* Co2Ge3 (C2/c), (010) surface, 7.4 Å film: r2SCAN+rVV10 surface energy γ 1.3 J m-2
* Sr4Pb4S4Te3Se (R3m): WC (remark: doubtful: it includes the strain energy of another functional's geometry) formation energy from the elements -1.3 eV per atom
* Sc5ZrP6 (C2/m), neutral Zr-on-Sc antisite defect (site 2 of 3), 36-atom simulation cell: r²SCAN average nearest-neighbor outward relaxation at the defect site -0.001 Å, maximum host-atom displacement 0.006 Å
* CdHg5Te6 (P3m1), neutral missing Te atom (site 4 of 6), 36-atom simulation cell: r²SCAN average nearest-neighbor outward relaxation at the defect site -0.132 Å, maximum host-atom displacement 2.467 Å
* Ni2B (dinickel boride) (Fm-3m), (110) face, thickness t = 8.5 Å: HSE06 (remark: doubtful: it includes the strain energy of another functional's geometry) surface energy γ 2.1 J m-2
* Li6S2Se (C2/m), As dopant on a S site, on 1 of 8 sublattice sites: LDA net magnetic moment of the simulation cell (spin only) 1 μ_B, max. atomic spin moment ms 0.494 μ_B
* Be2Zn2TeS3 (Cm): PBEsol average high-frequency dielectric constant 6.421, mean long-wavelength refractive index 2.534
* Nb2Fe3Co (R-3m), Ru dopant on a Fe site, on 1 of 12 sublattice sites: TM density of states N(E) averaged over approximately EF ± 0.4 eV 1.206 states/eV per atom, spin polarisation near the Fermi level -4.72 %, net magnetic moment of the simulation cell (spin only) 14.87 μ_B, max. atomic spin moment ms 1.480 μ_B
* YAu2In, (110) film, about 7 Å thick, with Hg for the outermost Au: HSE06 electron work function 4.3 eV
* BaSrTi2O6 (BST50) (Fm-3m): PBEsol (remark: doubtful: the cell and its end members may not have kept one structure) ΔH_mix relative to SrTiO3 (Pm-3m) and BaTiO3 (Pm-3m) 5.669 meV/atom
* Ca5ZnO6 (C2/m), (010) face, thickness t = 5.0 Å: SevenNet-0 (machine-learned potential) surface energy γ 1.4 J m-2
* Li3As (P63/mmc), (0001) surface, 3.9 Å film: PBEsol electron affinity 1.9 eV
* CaCu2Al, slab cut parallel to the (11-20) plane, about 10 Å thick, with silicon in place of the outermost aluminum: HSE06 calculated bandgap energy 0.0 eV
* Sc2SbTe (R-3m): LDA density of states N(E) averaged over approximately EF ± 0.2 eV 0.548 states/eV per atom, average vF 4.654 10⁵ m/s
* Au4Al (I4/m), (101) face, thickness t = 11.6 Å: r²SCAN mean nearest-neighbor separation 2.553 Å, z_max − z_min of the slab's atomic positions 10.16 Å, smallest interatomic separation 2.478 Å
* TiNbMo (P3m1), W dopant on a Mo site, on 1 of 9 sublattice sites: r2SCAN+rVV10 energy of substitution 0.2 eV
* Hf2N (dihafnium nitride) (Pnnm), (001) face, thickness t = 8.0 Å: LDA+SOC density of states N(E) averaged over approximately EF ± 0.2 eV 0.796 states/eV per atom
* NaPbIrH6 (F-43m): HSE06 length of lattice vector a 7.437 Å, density 6.919 g/cm^3, mean nearest-neighbor separation 1.886 Å, smallest interatomic separation 1.672 Å
* Cs2BaI4 (C2/m): r²SCAN smallest interatomic separation 3.420 Å
* Sc2In3AlN6 (P2/m): RS-DDH calculated widest gap in the density of states around EF 1.750 eV, calculated energy gap between occupied and unoccupied states 1.750 eV
* Zr3Hf2TiPd6 (Cmmm): HSE06 formation energy from the elements -0.7 eV per atom
* Zn2VO4 (C2/m), (100) surface, 10.2 Å film: HSE06 max. atomic spin moment ms 0.865 μ_B
* CaMg2LaAg4 (R-3m): vdW-DF2 density of states N(E) averaged over approximately EF ± 0.4 eV 0.579 states/eV per atom
* TaV5W4 (P4/mmm): r2SCAN+SOC density of states N(E) averaged over approximately EF ± 0.2 eV 1.038 states/eV per atom
* Sr2Ca2FePtO8 (Amm2): CHGNet 0.3.0 (machine-learned potential) (remark: doubtful: the cell and its end members may not have kept one structure) ΔH_mix relative to Sr4FePtO8 (Cmmm) and Ca4FePtO8 (Cmmm) 7.635 meV/atom
* Pt2SSe3, Al dopant on a Pt site (next to 6 Se) in a sheet, on 1 of 12 sublattice sites: MACE-MPA-0 (machine-learned potential) energy of substitution -0.9 eV
* antiperovskite Ba3SnO, Si dopant on a Sn site, on 1 of 7 sublattice sites: HSE06 calculated energy gap between occupied and unoccupied states 0.000 eV
* Ba8Sr6Ir (R-3), (0001) face, thickness t = 14.1 Å: mBEEF (remark: doubtful: it includes the strain energy of another functional's geometry) surface energy γ 0.3 J m-2
* V5RhPt4 (P4/mmm): PBEsol lowest optical-branch frequency at the BZ center (negative for an imaginary mode) 53.60 1/cm
* MgRh2Bi4 (R-3m), (10-11) face, thickness t = 3.9 Å: HISS density of states N(E) averaged over approximately EF ± 0.2 eV 0.508 states/eV per atom
* SnSi4CGe4 (P1): GFN1-xTB (tight binding) ΔH_mix relative to Si5CGe4 (I-4) and Sn5CGe4 (I-4) -42.33 meV/atom
* Hf5TaC2 (P3m1): LDA density of states N(E) averaged over approximately EF ± 0.4 eV 0.801 states/eV per atom